crystal; case; theory; remark; result
fluorinated m-ZrO2(-111) (18.0 F/nm²) with adsorbed SiF4; molecular adsorption, coverage 0.75 nm⁻²; r2SCAN+rVV10; the surface is metastable, as it has a lower form; "min. d(F–Zr), adsorbate F to surface Zr 2.64 angstrom; largest change in silicon-fluorine bond length on adsorption 0.028 angstrom"
amorphous In-Zn-O with In:Zn = 1:1; "O atom (bonded to 2 In and 2 Zn; 2.99 Å from the defect) at interstitial H (charge -1; as a hydroxyl; nearest metals Zn at 2.0 Å, In at 2.4 Å, In at 2.7 Å, In at 2.7 Å and In at 3.0 Å)"; HSE06 on r2SCAN geometries; "such values missed their lab check; a learned potential made the glass; metals trap two of the electrons, and in HSE06 such forms are almost never as stable as charge +1"; ¹⁷O C_Q -2.21 MHz